Computed values

## rhombohedral GeTe (space group R3m), polar rhombohedral structure, [2-1-10] uniaxial tension, remaining stresses fully relaxed
RPBE results
remark: past the first instability in r2SCAN
true tensile stress (at 20% tensile strain): 6.58 GPa
true tensile stress (at 22.5% tensile strain): 6.49 GPa
true tensile stress (at 25% tensile strain): 5.72 GPa

## Mo (space group Im-3m), ordered alloy with Hf on 1 of 16 Mo sites, Mo₁₅Hf (Pm-3m), neutral cell, [100] uniaxial tension with lateral and shear stresses relaxed
DFT-r2SCAN results
true tensile stress (at 13.4% tensile strain): 29.2 GPa
true tensile stress (at 15% tensile strain): 29.0 GPa
true tensile stress (at 17.5% tensile strain): 28.1 GPa

## cubic NbC (space group Fm-3m), tensile loading in the [110] direction, uniaxial stress state
DFT-PBEsol results
true tensile stress (at 1% tensile strain): 4.81 GPa
true tensile stress (at 2.5% tensile strain): 11.7 GPa
true tensile stress (at 5% tensile strain): 21.5 GPa
true tensile stress (at 7.5% tensile strain): 30.1 GPa

## tetragonal Al₃Ta (space group I4/mmm), TiAl3-type (D022) structure, pulled in tension along [100] under a constant hydrostatic pressure of 8 GPa, other stresses allowed to relax, with stress and strain zeroed at the pressurized state
RPBE results
true tensile stress (at 13.3% tensile strain): 22.6 GPa

## TiN (space group Fm-3m), ordered alloy with Si on 1 of 8 Ti sites, neutral Ti7SiN8 cell of symmetry Fm-3m, in tension along [100], other stresses relaxed
RPBE results
true tensile stress (at 1% tensile strain): 4.47 GPa
true tensile stress (at 2.5% tensile strain): 10.3 GPa
true tensile stress (at 5% tensile strain): 17.9 GPa
true tensile stress (at 7.5% tensile strain): 23.2 GPa
true tensile stress (at 8.8% tensile strain): 25.0 GPa
true tensile stress (at 10% tensile strain): 26.0 GPa

## tetragonal Al₃Nb (space group I4/mmm), D0₂₂-type, tensile strain along [100] with all other stress components relaxed
DFT-PBEsol results
true tensile stress (at 1% tensile strain): 2.13 GPa
true tensile stress (at 2.5% tensile strain): 5.25 GPa
true tensile stress (at 5% tensile strain): 10.2 GPa
true tensile stress (at 7.5% tensile strain): 14.6 GPa
true tensile stress (at 10% tensile strain): 18.4 GPa
true tensile stress (at 12.5% tensile strain): 21.2 GPa

## W (space group Im-3m), ordered alloy with Zr on 1 of 16 W sites, W₁₅Zr (Pm-3m), neutral cell, [100] uniaxial tension with lateral and shear stresses relaxed
DFT-r2SCAN results
true tensile stress (at 15% tensile strain): 30.9 GPa
true tensile stress (at 17.5% tensile strain): 30.6 GPa
true tensile stress (at 20% tensile strain): 28.8 GPa

## cubic RuSi (space group Pm-3m), under uniaxial strain perpendicular to (111), in-plane lattice parameters fixed
DFT-PBEsol results
true tensile stress (at 1.2% tensile strain): 4.29 GPa
true tensile stress (at 3% tensile strain): 10.1 GPa
true tensile stress (at 6% tensile strain): 17.8 GPa